| Compound | Symmetry | System | Theory | Remark | Result |
|---|---|---|---|---|---|
| β-Ga2O3 (C2/m) with Al on 4.17% of the Ga sites (1.6×10²¹ cm⁻³) | - | periodic array of neutral dopants, site beside 6 O, at the undoped r2SCAN lattice, site symmetry m, no spin-orbit coupling | HSE06 on r2SCAN geometries | not checked against measurements; another form is close in energy, and other methods may prefer it | shift of the valence band edge on doping (aligned at the host's cores) 0.021 eV; spectral weight kept by the valence band edge 99 %; share of the valence band edge on Al 0.0 %; shift of the conduction band edge on doping (aligned at the host's cores) 0.044 eV; spectral weight kept by the conduction band edge 100 %; share of the conduction band edge on Al 1.0 % |
| gaseous AgCl(NH3) | - | name: amminechlorosilver | ωB97X-D3(BJ) | - | zero-point energy 1.076 eV; lowest harmonic wavenumber 92 cm-1; highest harmonic wavenumber 3622 cm-1 |
| Si0.5Ge0.5(100)-(2×1), with one H on each dimer atom | - | etch step (*Si)2GeF2 + HF(g) + H2O(g) → (*Si)GeF3 + *SiH + H2O(g) (HF breaking the Ge-Si back bond, with H2O as the proton's relay; once the site has reacted with 1 HF), at a site where one Ge atom starts bonded to F at 1.74, F at 1.76, Si at 2.39, Si at 2.39 Å, 1.22 nm² cell | transition-state theory on ωB97M-V//r2SCAN+rVV10 | r2SCAN+rVV10 missed its lab check on barriers; a lower path may exist; one random arrangement of the alloy | log10 of the rate constant of crossing the barrier in s⁻¹ (from the adsorbed state, 25 °C) -23.3; log10 of the rate constant of crossing the barrier in s⁻¹ (from the adsorbed state, 250 °C) -8.2; log10 of the rate constant of crossing the barrier in s⁻¹ (from the adsorbed state, 600 °C) -0.2 |
| isolated neutral Zn–Sr diatomic system | - | lowest state identified, spin-unrestricted SCF | scalar-relativistic r2SCAN | - | expectation value of S² (0.25 Å apart) 2.00; expectation value of S² (0.3 Å apart) 0.00; expectation value of S² (0.35 Å apart) 0.00; expectation value of S² (0.4 Å apart) 0.00; expectation value of S² (0.45 Å apart) 0.00; expectation value of S² (0.5 Å apart) 0.00 |
| bare Cu(111) | - | tetrakis(dimethylamido)zirconium adsorbed on a full inhibitor layer of acetylacetone (enol) (bound by Hacac → C5H7O2* + ½ H2; 2.7 per nm²), 1.48 nm² cell | r2SCAN+rVV10 | - | shortest distance from the molecule's Zr to an inhibitor's H 3.17 Å; height of the precursor's Zr above the undisturbed layer's top heavy atom 4.1 Å; net Bader charge of the adsorbed molecule 0.00 e |
| beta-ZrF4 (100) | - | reaction Zr* + 4 F* + TMEDA(g) → Zr vacancy + ZrF4(TMEDA)(g) (TMEDA = tetramethylethylenediamine) at a top Zr atom (originally bonded to 6 F), periodic surface cell, 1.54 nm² in area | RPBE//r2SCAN+rVV10 | not checked against measurements | overall reaction energy per atom removed -0.25 eV |
| gaseous Sc(SiH3)3⁻ | - | doublet, anion of: tris(silyl)scandium | ωB97X-D3(BJ) | - | Hirshfeld charge on the Sc atom 0.21 e; Hirshfeld charge on each silyl ligand -0.40 e; Hirshfeld spin population on the Sc atom 0.94; Hirshfeld spin population on each silyl ligand 0.02 |
| antipolar Pbca-Hf0.5Zr0.5O2 with 9.38% of the host cations replaced by strontium and 4.69% of the oxygen sites left vacant to compensate | - | zero external stress, random alloy modelled by one Zr15Hf14Sr3O61 SQS | r2SCAN+rVV10 | - | volume per cation site 34.33 Å³ |
| gas-phase dissociative ionization e⁻ + AlMe2(OPh) → AlMe(OPh) + CH3⁺ + 2 e⁻ | - | - | PBE0-D3(BJ)//ωB97X-D3(BJ) | not checked against measurements | thermochemical threshold energy at 0 K 13.40 eV |
| wet-etch reaction in which NH3 in water breaks the Si-Si bond of silicon modeled as a Si(OH)3-SiH3 cluster | - | 3 additional explicit water molecules, 1 M etchant, associative mechanism | DLPNO-CCSD(T)/CBS//B3LYP-D4 plus ωB97M-V/SMD solvation | this method missed its lab check; the change with temperature is unreliable | log10 of the Eyring rate per bond in s⁻¹ (80 °C, 1 mol/L of etchant) -4.6 |
| otherwise H-covered Ge(110) | - | band of the rock of SiH2 bonded to C and Ge (mixed with the rock of CH3 bonded to Si; one mode per cell) at the reacting site after the step SiH3CH3(g) → SiH2CH3* + H* (at two bonded surface atoms (bare Ge and bare Ge)), 1.4 nm² cell | GGA-PBEsol | the product may have lower forms | harmonic wavenumber 418 cm-1 |
| gas-phase protolysis Ir(EtCp)(cod) + HCl → Ir(cod)Cl + EtCpH | - | EtCpH: 1-ethylcyclopentadiene, cod: 1,5-cyclooctadiene | ωB97M-V//ωB97X-D3(BJ) | this method missed its lab check on activation energies; the saddle lies below the separated products | activation enthalpy at 298 K (from separated reactants, singlet path) 100.7 kJ/mol |
| a 2-atom Ni cluster on monolayer WSe2 | - | unreacted with the surface | HSE06+D3(BJ)//r2SCAN+rVV10 | the same calculation in r2SCAN+rVV10 missed its lab check; an atom lies within the surface; the flat form isn't level | energy of the heaped or upright form less the flat-lying form 0.20 eV |
| SiH3SiH2* → SiH3* + SiH2* on Si-terminated Mo3Si(110) | - | - | rev-vdW-DF2 | not checked against measurements; an adsorbate has partly split | reaction energy (each species adsorbed separately) -0.24 eV |
| the gas-phase dissociation Sc(OMe)⁺ → Sc + OCH3⁺ (rearranged) | - | - | ωB97M-V//ωB97X-D3(BJ) | not checked against measurements; unsure, as CCSD(T) disagrees | dissociation energy at 0 K 5.40 eV |
| Li2Pd | P6/mmm, No. 191 | r2SCAN-relaxed structure | HSE06 + Boltzmann transport with a constant relaxation time | the same calculation in r2SCAN missed its lab check on Hall coefficients for a constant mean free path; the lattice has imaginary phonons at 295 K in one or more functionals; so anisotropic that a polycrystal's value can lie far from the mean | ordinary weak-field Hall coefficient at 295 K (negative if electron-like) (field along a) -1.05 ×10⁻¹⁰ m³/C; ordinary weak-field Hall coefficient at 295 K (negative if electron-like) (field along c) -0.665 ×10⁻¹⁰ m³/C; ordinary weak-field Hall coefficient at 295 K (negative if electron-like) (averaged over directions) -0.921 ×10⁻¹⁰ m³/C |